Computed values

free-standing 6-cation-layer (0001) slab of hexagonal P-3m1 La₂O₃, 2×2 periodicity, unpassivated, Sc substituted for La at 1 per 53 Å² cell in cation layer 2 from the surface, orientation indexed to a = 3.9 Å, b = 3.9 Å, c = 6.1 Å; PBEsol on r²SCAN+rVV10 geometries (remark: the same calculation in r2SCAN+rVV10 missed its lab check); segregation energy from the film center, negative if favorable -0.169 eV per Sc